Calculated properties

Calculations on MgPd6Ga (P4/mmm) with AM05 (remark: doubtful: it includes the strain energy of another functional's geometry) yield an enthalpy of formation of -0.46 eV per atom.

With MACE-MPA-0 (machine-learned potential), we obtain for ZrNiGe (P4/nmm) an enthalpy of formation of -0.78 eV per atom.

With PBEsol, we obtain for Ca2Sc2O5 (P4/mmm) an enthalpy of formation of -3.19 eV per atom.

Calculations on Sr2IrPt3In4 (P-4m2) with r2SCAN yield an enthalpy of formation of -0.69 eV per atom.

With r2SCAN+rVV10, we obtain for Co2NiCu2Al5 (Cm) an enthalpy of formation of -0.34 eV per atom.

Calculations on Lu6Se5 (C2/m) with AM05 (remark: doubtful: it includes the strain energy of another functional's geometry) yield an enthalpy of formation of -1.41 eV per atom.

Calculations on Mo2Ta2S5Te3 (P3m1) with LDA (remark: doubtful: it includes the strain energy of another functional's geometry) yield an enthalpy of formation of -0.79 eV per atom.

Calculations on W2B3 (Imm2) with PBEsol yield an enthalpy of formation of -0.35 eV per atom.

Calculations on Ga5AlAs4Sb2 (P3m1) with PBEsol+D3(BJ) (remark: doubtful: it includes the strain energy of another functional's geometry) yield an enthalpy of formation of -0.17 eV per atom.

Calculations on RbNa2Bi (Pmmn) with PET-MAD-S 1.6 (machine-learned potential) (remark: doubtful: it relaxed to a cell whose proportions differ from the given one's by over 8%) yield an enthalpy of formation of -0.50 eV per atom.

Calculations on Ca4AgAu2Bi (R-3m) with HSE06 yield an enthalpy of formation of -0.68 eV per atom.

Calculations on Ti2VReS8 (Imm2) with HSE06+D3(BJ) yield an enthalpy of formation of -1.19 eV per atom.